DFT results

1. amorphous InGaZnO4, O atom (bonded to 1 In and 3 Zn; 3.63 Å from the defect) at interstitial H (charge +1; as a hydroxyl; nearest metals Ga at 2.4 Å, In at 2.5 Å, In at 2.7 Å, In at 2.9 Å and In at 3.0 Å): DFT (r2SCAN) (remark: not checked against measurements; a learned potential made the glass; without the cell's charged background, about 0.2 eV higher per unit of positive charge; with the core hole its sign may differ) initial-state O 1s binding energy relative to the average for oxygen in the defect-free film 0.13 eV, initial-state ΔBE(O 1s) vs. the same atom without the defect 0.20 eV
2. low quartz (O2Si), magnesium–vacancy defect pair (Mg_Si–V_O), charge -1, spin 1/2, about C1 symmetry, nucleus: O with 2 Si at 1.61 to 1.62 Å, 1.62 Å from the atom with the most spin: r2SCAN on HSE06 geometries (remark: in a test radical the isotropic part was over 25% off the all-electron value) ¹⁷O Fermi contact term -47.8 MHz, ¹⁷O dipolar hyperfine coupling T (A∥ = a_iso + 2T) -13.1 MHz